First-principles data

[r²SCAN] non-crystalline In2O3, In atom (neighbours O at 2.05, 2.06, 2.07 and 2.11 Å; nearest metal In at 3.32 Å; 2.23 Å from the defect) at an O vacancy (charge +2; the missing O was bonded to 3 In; nearest metals In at 2.1 Å, In at 2.2 Å, In at 2.5 Å, In at 3.4 Å and In at 3.8 Å) (remark: such values missed their lab check, which had only other elements; a learned potential made the glass): quadrupole coupling C_Q of ¹¹⁵In = 320 MHz, field-gradient asymmetry η = 0.38